Crystal  Case  Theory  Remark  Result
elementary step MoO2Cl2* → MoO2Cl* + Cl* on β-Mo2N(001) (Mo/N termination)  -  rev-vdW-DF2  this method puts whole depositions too far uphill  reaction energy at infinite separation of the adsorbed species 0.34 eV
the reaction CF2O* → CFO* + F* on W(110)  -  RPBE//rev-vdW-DF2  not checked against measurements  reaction energy at infinite separation of the adsorbed species -1.86 eV
α-quartz SiO2(0001) with 9.7 geminal silanols per nm²  etch step (*O)2SiF2 + COF2(g) → (*O)SiF3 + *OCOF (COF2 breaking the Si-O back bond), 1.44 nm² cell  HSE06-D3(BJ)//r²SCAN+rVV10  not checked against measurements; other bonds change too  net energy change from non-interacting reactants to product at the preferred site among those tested 0.52 eV
TiSi(210) surface reaction SiIN(CH3)2* → SiN(CH3)2* + I* (Si-terminated slab, cell edges b < c < a)  -  RPBE//rev-vdW-DF2  not checked against measurements  reaction energy at infinite separation of the adsorbed species 0.06 eV
MoCl5* + Si* → MoCl4* + SiCl* on Mo(321)  -  r²SCAN+rVV10//rev-vdW-DF2  this method puts whole depositions too far uphill  reaction energy at infinite separation of the adsorbed species 0.26 eV
otherwise unpassivated Si(001)-(2×1) with Ge in the topmost layer  reaction SnH2* → Sn* + H2(g) (elimination from an adsorbed fragment; the group's H leaves with one of its own H atoms) bridging neighbouring atoms of two dimers in one row (Ge and Ge), periodic surface cell, 2.36 nm²  HSE06-D3(BJ)//r²SCAN+rVV10  not checked against measurements; the initial surface has a lower form; the surface rearranged as it relaxed  energy change of reaction, final state = separated products -0.23 eV; ΔE_rxn (adsorbed products, before desorption) -0.35 eV
CH3N(CH3)CCH(ads) → N(CH3)2(ads) + CHC(ads) on mixed-terminated (Al/Ni) NiAl(110)  -  optB88-vdW//rev-vdW-DF2  not checked against measurements  reaction energy at infinite separation of the adsorbed species 0.20 eV
bare C54 TiSi2(001) surface  reaction Ru(acac)2(CO)2 → C12H13O6Ru* + H* (by C-H scission; Ru(acac)2(CO)2 = bis(acetylacetonato)dicarbonylruthenium), simulation cell cross-section 1.57 nm²  rev-vdW-DF2//r²SCAN+rVV10  not checked against measurements; the slab has a lower form  reaction energy before product desorption, relative to the separated reactants -2.61 eV
CHCO(ads) → CHC(ads) + O(ads) on the Rh(211) surface  -  optB88-vdW//rev-vdW-DF2  not checked against measurements  reaction energy at infinite separation of the adsorbed species -0.32 eV
Si(100)-(2×1), with one H on each dimer atom  etch step (*Si)2(*SiH)SiH + H(g) → (*Si)(*SiH)SiH2 + *Si• (H• breaking the Si-Si back bond), 1.18 nm² cell  HSE06-D3(BJ)//r²SCAN+rVV10 with a CCSD(T) cluster correction  not checked against measurements  E(product) − E(separated reactants) -0.91 eV
dissociation of adsorbed (CH3)3CNH2 into (CH3)3CNH* and H* on Si-terminated t-WSi2(112) (tetragonal)  -  optB88-vdW//rev-vdW-DF2  not checked against measurements  reaction energy at infinite separation of the adsorbed species -0.52 eV
bare AlN(0001)-2×2 surface with Al adatoms  reaction GeH4(g) → GeH3* + H* (dissociative adsorption; GeH3 goes to the Al rest atom and H to the Al adatom) at an adatom and the nearest rest atom (bare Al and bare Al), periodic surface cell, 1.00 nm²  RPBE//r²SCAN+rVV10  not checked against measurements; one fragment hasn't reached its own site; other bonds change too; the product isn't quite the equation's  energy of the product relative to the separated reactants -1.07 eV
elementary step CH3OH* → CH2OH* + H* at the Al/Ir-terminated (110) surface of IrAl  -  r²SCAN+rVV10//rev-vdW-DF2  not checked against measurements  reaction energy at infinite separation of the adsorbed species -0.43 eV
bare ruthenium(0001)  reaction [C5H7O2]* + Ru(dmbd)(CO)3 → [C5H7O2]Ru(dmbd)(CO)2* + CO (Ru(dmbd)(CO)3 = tricarbonyl(2,3-dimethylbutadiene)ruthenium) at a full inhibitor layer of acetylacetone (enol) (bound by Hacac → C5H7O2* + ½ H2; 2.5 per nm²), less one molecule per cell,, simulation cell cross-section 1.57 nm²  r²SCAN+rVV10  not checked against measurements; a spectator ligand has slipped on or left its metal; other bonds change too  reaction energy before product desorption, relative to the separated reactants -1.75 eV
elementary step Si3H8* → SiH3SiHSiH3* + H* at the Co/Si-terminated (100) surface of CoSi  -  optB88-vdW//rev-vdW-DF2  not checked against measurements; an adsorbate has partly split  reaction energy at infinite separation of the adsorbed species -0.30 eV
HI* dissociation into H* and I* on O-precovered, Si-terminated tetragonal MoSi2(112) (14.5 O/nm²)  cell cross-section 1.24 nm^2  optB88-vdW//rev-vdW-DF2  not checked against measurements; the surface itself rearranges; the layer has a lower arrangement that the search missed; may include a further rebuilding of the surface; the products may have a lower form, or attract  reaction energy at infinite separation of the adsorbed species -1.66 eV